Computed values

V_W near the a-HfO$_2$/1L-WS$_2$ interface, 3.1 Å into the monolayer WS2 from interface 2, at a site bonded to 6 S by TASK (remark: one site in one model; a metastable level in HSE06; not converged with the cell's size; the same calculation in HSE06 missed its lab check) -> E(+2/0) − E$_v$, 1L-WS$_2$ 0.44 eV